DFT results

At the HSE06 level, substitutional O on the S site in zinc-blende CdS shows an only stable charge state of 0.00 e.
At the r2SCAN+rVV10 with HSE06 band edges level, Sr on Ge's site in α-GeTe (space group R3m) (remark: this method missed its lab check) shows an only stable charge state of 0.00 e.
According to r2SCAN+rVV10 with HSE06 band edges, a Pt interstitial defect in molybdenite (MoS₂) (space group P6₃/mmc, No. 194) (remark: a lower state may be missing; a further charge may be stable) has an only stable charge state of 0.00 e.
According to HSE06, substitutional Cr on the Sn site in romarchite (SnO) (remark: a further charge may be stable; this method missed its lab check) has an only stable charge state of 0.00 e.
According to r2SCAN with HSE06 band edges, substitutional Er on the Al site in AlAs (remark: a further charge may be stable) has an only stable charge state of 0.00 e.
According to r2SCAN+rVV10 with HSE06 band edges, an O interstitial defect in γ-InSe (space group R3m, No. 160) (remark: a further charge may be stable; a lower state may be missing) has an only stable charge state of 0.00 e.
According to r2SCAN+rVV10 with HSE06 band edges, substitutional O on the S site in tungstenite (WS₂) (space group P6₃/mmc, No. 194) has an only stable charge state of 0.00 e.
According to DD-RSH-CAM, substitutional In on the Ga site in Al₇GaN₈ (space group Cm, No. 8) (an ordered alloy) has an only stable charge state of 0.00 e.
At the DD-RSH-CAM level, W on Si's site in zinc-blende GeSi (space group F-43m) shows an only stable charge state of 0.00 e.
According to HSE06, substitutional Fe on the In site in InN (remark: this method missed its lab check) has an only stable charge state of 0.00 e.
According to HSE06, a Li interstitial defect in tetragonal HfO₂ (remark: the carriers may be the host's own; a lower state may be missing; a further charge may be stable; this method missed its lab check) has an only stable charge state of 1 e.
At the HSE06 level, substitutional S on the O site in Cu₂O (space group Pn3̄m, No. 224) shows an only stable charge state of 0.00 e.
According to r2SCAN+rVV10 with HSE06 band edges, a P interstitial defect in 2H-MoSe₂ (space group P6₃/mmc, No. 194) (remark: a lower state may be missing; a further charge may be stable) has an only stable charge state of -1 e.
According to r2SCAN+rVV10 with HSE06 band edges, substitutional vanadium on the In site in InAs (remark: this method missed its lab check) has an only stable charge state of 0.00 e.
At the r2SCAN+rVV10 with HSE06 band edges level, substitutional P on the Sb site in AlSb shows an only stable charge state of 0.00 e.
According to r2SCAN+rVV10 with HSE06 band edges, a Na interstitial defect in α-As₂Se₃ (remark: the carriers may be the host's own; a lower state may be missing; a further charge may be stable) has an only stable charge state of 1 e.